Calculated properties

Compound & Space group & Case & Functional & Result \\
\hline
ordered Cd0.75Zn0.25S & R-3m, #166 & - & B1WC & calculated direct gap E_g,dir 1.056 eV; median optical excitation energy 5.530 eV \\
Mg3CdF8 & Cmmm & +1.5% biaxial strain in the (100) plane & DFT-r2SCAN & calculated energy gap 5.7 eV \\